pair of neutral V and As atoms in vacuum, lowest electronic state found, head-on collision, by centre-of-mass energy / scalar-relativistic ωB97M-V (remark: not checked against measurements) / r_min at 1 eV: 1.764 Å / r_min at 3 eV: 1.675 Å / r_min at 10 eV: 1.502 Å / r_min at 30 eV: 1.275 Å / r_min at 100 eV: 1.014 Å / r_min at 300 eV: 0.772 Å
pair of neutral Si and Hg atoms in vacuum, lowest electronic state found, head-on collision, by centre-of-mass energy / scalar-relativistic ωB97M-V (remark: not checked against measurements) / r_min at 1 eV: 1.993 Å / r_min at 3 eV: 1.831 Å / r_min at 10 eV: 1.591 Å / r_min at 30 eV: 1.339 Å / r_min at 100 eV: 1.064 Å / r_min at 300 eV: 0.827 Å
an isolated pair of neutral Ar and Ru atoms, lowest electronic state found, head-on collision, by centre-of-mass energy / scalar-relativistic ωB97M-V (remark: not checked against measurements) / r_min at 1 eV: 2.161 Å / r_min at 3 eV: 1.870 Å / r_min at 10 eV: 1.590 Å / r_min at 30 eV: 1.318 Å / r_min at 100 eV: 1.030 Å / r_min at 300 eV: 0.802 Å
an isolated pair of neutral B and Cr atoms, lowest electronic state found, head-on collision, by centre-of-mass energy / scalar-relativistic PBE0 (remark: not checked against measurements) / r_min at 1000 eV: 0.310 Å / r_min at 3000 eV: 0.1877 Å
an isolated pair of neutral Ne and Rb atoms, lowest electronic state found, head-on collision, by centre-of-mass energy / scalar-relativistic ωB97M-V (remark: not checked against measurements) / r_min at 1 eV: 2.142 Å / r_min at 3 eV: 1.862 Å / r_min at 10 eV: 1.542 Å / r_min at 30 eV: 1.227 Å / r_min at 100 eV: 0.906 Å / r_min at 300 eV: 0.681 Å
pair of neutral Ru and Lu atoms in vacuum, lowest electronic state found, head-on collision, by centre-of-mass energy / scalar-relativistic PBE0 (remark: not checked against measurements) / r_min at 1000 eV: 0.705 Å / r_min at 3000 eV: 0.522 Å
pair of neutral Cl and Se atoms in vacuum, lowest electronic state found, head-on collision, by centre-of-mass energy / scalar-relativistic r2SCAN (remark: not checked against measurements) / r_min at 1000 eV: 0.521 Å / r_min at 3000 eV: 0.3462 Å
pair of neutral Pd and Hg atoms in vacuum, lowest electronic state found, head-on collision, by centre-of-mass energy / scalar-relativistic PBE0 (remark: not checked against measurements) / r_min at 1 eV: 2.117 Å / r_min at 3 eV: 1.983 Å / r_min at 10 eV: 1.771 Å / r_min at 30 eV: 1.537 Å / r_min at 100 eV: 1.255 Å / r_min at 300 eV: 0.998 Å
an isolated pair of neutral Co and Cd atoms, lowest electronic state found, head-on collision, by centre-of-mass energy / scalar-relativistic MP2 (remark: not checked against measurements; less sure, as one determinant describes the pair poorly) / r_min at 30 eV: 1.373 Å
pair of neutral He and Rh atoms in vacuum, lowest electronic state found, head-on collision, by centre-of-mass energy / scalar-relativistic CCSD(T) (remark: not checked against measurements) / r_min at 1 eV: 1.488 Å / r_min at 10 eV: 1.069 Å / r_min at 30 eV: 0.854 Å / r_min at 100 eV: 0.622 Å / r_min at 300 eV: 0.4404 Å / r_min at 1000 eV: 0.2701 Å
pair of neutral S and Cu atoms in vacuum, lowest electronic state found, head-on collision, by centre-of-mass energy / scalar-relativistic LDA (remark: not checked against measurements) / r_min at 1000 eV: 0.4794 Å / r_min at 3000 eV: 0.3214 Å
an isolated pair of neutral Ge and Sr atoms, lowest electronic state found, head-on collision, by centre-of-mass energy / scalar-relativistic LDA (remark: not checked against measurements) / r_min at 1 eV: 2.092 Å / r_min at 3 eV: 1.917 Å / r_min at 10 eV: 1.652 Å / r_min at 30 eV: 1.386 Å / r_min at 100 eV: 1.091 Å / r_min at 300 eV: 0.835 Å
pair of neutral Pd and Ba atoms in vacuum, lowest electronic state found, head-on collision, by centre-of-mass energy / scalar-relativistic LDA (remark: not checked against measurements) / r_min at 1000 eV: 0.722 Å / r_min at 3000 eV: 0.523 Å
an isolated pair of neutral Bi atoms, lowest electronic state found, head-on collision, by centre-of-mass energy / scalar-relativistic r2SCAN (remark: not checked against measurements; lacks spin-orbit coupling, which matters here) / r_min at 1 eV: 2.156 Å / r_min at 3 eV: 2.067 Å / r_min at 10 eV: 1.883 Å / r_min at 30 eV: 1.648 Å / r_min at 100 eV: 1.358 Å
pair of neutral Ti and Ta atoms in vacuum, lowest electronic state found, head-on collision, by centre-of-mass energy / scalar-relativistic PBE0 (remark: not checked against measurements) / r_min at 300 eV: 0.835 Å / r_min at 1000 eV: 0.618 Å / r_min at 3000 eV: 0.4426 Å
pair of neutral B and V atoms in vacuum, lowest electronic state found, head-on collision, by centre-of-mass energy / scalar-relativistic LDA (remark: not checked against measurements) / r_min at 1 eV: 1.279 Å / r_min at 3 eV: 1.210 Å / r_min at 10 eV: 1.063 Å / r_min at 30 eV: 0.889 Å / r_min at 100 eV: 0.686 Å / r_min at 300 eV: 0.4939 Å